First-principles data

According to r²SCAN, Ca₂P₃Pd₆ in #189 has a resistivity–mean free path product along the worst axis of 36.7 ×10⁻¹⁶ Ω m².
At the r²SCAN level, Ag₄Ba₃Ga₂ in #12 shows a Ba 5p orbital occupancy per atom of 6.0, a Ba 5p-band center vs. EF (occupied states) of -13.97 eV, an Ag 4d orbital occupancy per atom of 9.9, an Ag 4d-band center vs. EF (occupied states) of -4.92 eV, a Ga 4s orbital occupancy per atom of 1.6 and a Ga 4s-band center vs. EF (occupied states) of -5.95 eV.
At the r²SCAN level, Cu₂Si in #12 shows a hyperbolic spectral bandwidth Δ(ħω) of 0.00 eV and an average imaginary part of the interband relative permittivity (800–2500 nm) of 38.
According to r²SCAN+U, thortveitite-type Mn₂O₇P₂ in #12 has a largest sphere-integrated spin magnetic moment of 4.26 μ_B.
At the r²SCAN level, BaRu2O8 in C2/m shows an incompressibility of 31 GPa.
According to r²SCAN, In₄La₃ in #63 has a hyperbolic spectral bandwidth Δ(ħω) of 0.00 eV and an average imaginary part of the interband relative permittivity (800–2500 nm) of 35.
At the r²SCAN level, Ga₂Rh₃Zn in #123 shows a resistivity–mean free path product along the worst axis of 19.8 ×10⁻¹⁶ Ω m².
According to r²SCAN+U+rVV10, Na2MnSnI6 in R3 has a total magnetic moment per atom of 0.00 μ_B/atom.